Crystal	Symmetry	Theory	Plasma frequency [eV]	Rms Fermi velocity [×10⁵ m/s]	Resistivity times mean free path [×10⁻¹⁶ Ω m²]	Lowest plasma frequency [eV]	Highest plasma frequency [eV]	Resistivity times mean free path along best axis [×10⁻¹⁶ Ω m²]
CuGe	P63/mmc, No. 194	r2SCAN meta-GGA	8.77	11.9	7.78	8.21	9.04	7.38